Computed values

We ran r2SCAN+rVV10 on a free-standing (112) film of 5 cation layers cut from tetragonal (P42/nmc) HfO2 (indexed on a 3.6 × 3.6 × 5.2 Å cell, bare, held to its symmetry) (remark: not checked against measurements; keeps its phase only while its symmetry is held) and found that its out-of-plane distance between metal-ion layers 1 and 2, numbered from each free surface and averaged over the two is 1.450 Å and its out-of-plane distance between metal-ion layers 2 and 3, numbered from each free surface and averaged over the two is 1.933 Å.
We ran r2SCAN+rVV10 on a substrate-free Hf0.5Zr0.5O2 film 6 cation layers thick, cut parallel to the (001) plane of the non-polar Pbcn crystal (indexed on a 5.0 × 5.7 × 5.2 Å cell, Hf and Zr in alternate planes, bare) (remark: not checked against measurements) and found that its out-of-plane distance between metal-ion layers 1 and 2, numbered from each free surface and averaged over the two is 2.564 Å, its out-of-plane distance between metal-ion layers 2 and 3, numbered from each free surface and averaged over the two is 2.640 Å and its out-of-plane distance between metal-ion layers 3 and 4, numbered from each free surface and averaged over the two is 2.575 Å.
When a substrate-free ZrO2 film 12 cation layers thick, cut parallel to the (011) plane of the non-polar Pbcn crystal (indexed on a 5.0 × 5.6 × 5.2 Å cell, bare) is calculated with r2SCAN+rVV10 (remark: not checked against measurements; the Pbcn crystal isn't quite a minimum; the film left that phase as it relaxed, and what it became depends on the search), the out-of-plane distance between metal-ion layers 1 and 2, numbered from each free surface and averaged over the two is 1.325 Å, the out-of-plane distance between metal-ion layers 2 and 3, numbered from each free surface and averaged over the two is 2.035 Å, the out-of-plane distance between metal-ion layers 3 and 4, numbered from each free surface and averaged over the two is 1.704 Å, the out-of-plane distance between metal-ion layers 4 and 5, numbered from each free surface and averaged over the two is 1.794 Å, the out-of-plane distance between metal-ion layers 5 and 6, numbered from each free surface and averaged over the two is 1.769 Å and the out-of-plane distance between metal-ion layers 6 and 7, numbered from each free surface and averaged over the two is 1.780 Å.